Computed values

C14H14F2N2OZn (P-1) by SevenNet-0 (machine-learned potential) (remark: doubtful: it includes the strain energy of another functional's geometry) → formation enthalpy -0.34 eV atom⁻¹
NaPuCO5 (P63/mmc), +2.4% biaxial strain in the (11-20) plane by PET-OMat-S (machine-learned potential) → strain energy per atom 2.929 meV per atom, direction-averaged in-plane stress σ_ip (positive for tension) 1.376 GPa
Ge3Sn2SeTe4 (Imm2) by r2SCAN → ρ 5.971 g/cm³, average distance from each atom to its closest neighbor 2.832 Å, unit cell dimension a 4.215 Å, cell parameter along the b axis 6.124 Å, c-axis lattice parameter 22.51 Å, mean Ge-site bond distance (CN = 6) 3.070 Å
HfZrV6Ge4 (Amm2), +1.2% biaxial strain in the (001) plane by HSE06 (remark: doubtful: the average over energy may be far from the value at the Fermi level itself, and can even change the other way) → density of states within about 0.4 eV of the Fermi energy 0.304 states/eV per atom